Calculated properties

With revTPSS, we obtain for the Pr-Mg compound PrMg5 (space group P6/mmm) (remark: 4f moments left out) a magnetic moment of 0.0 μB/atom.
With r2SCAN meta-GGA, we obtain for Mn2NiPtSb2 (manganese nickel platinum antimonide) (space group R3m) a magnetic moment of 1.4 μB/atom.